First-principles data

When monoclinic copper scandium sulfide (CuSc6S5) [C2/m, monoclinic] is calculated with r²SCAN, the ε″ (interband, 0.5 eV) is 41, the ε″ (interband, 0.75 eV) is 39, the ε″ (interband, 1 eV) is 36, the ε″ (interband, 1.25 eV) is 31, the ε″ (interband, 1.5 eV) is 21 and the ε″ (interband, 2 eV) is 9.0.